Calculated properties

[ωB97X-D3(BJ)] gaseous Si2HCl5⁻, doublet, anion of: pentachlorodisilane: shortest bond distance r(Si–Cl) = 2.102 Å, maximum bond length d_max(Si–Cl) = 2.162 Å, bond length between Si and H = 1.488 Å, R_Si–Si = 2.365 Å